Computed values

| compound | symmetry | system | functional | result |
|---|---|---|---|---|
| MgScAu2(11-20) | P63/mmc | 11.3 Å thick film | optPBE-vdW | N(E) within ~0.2 eV of EF 0.810 states/eV per atom |
| TaPt2Pd(100) | Pmmn | 13.6 Å thick film | r²SCAN+SOC | vacuum work function 5.0 eV |
| Zr5RuCo4(110) | P4/mmm | 9.0 Å thick film | MACE-MPA-0 (machine-learned potential) | surface formation energy 1.5 J/m² |
| ZrNi4Ag | F-43m | neutral zirconium vacancy defect (Vac_Zr), 24-atom supercell | vdW-DF-C09 | N(E) within ~0.4 eV of EF 1.045 states/eV per atom; net spin magnetic moment per cell 0.004 μB; largest local spin magnetic moment μ_spin 0.002 μB |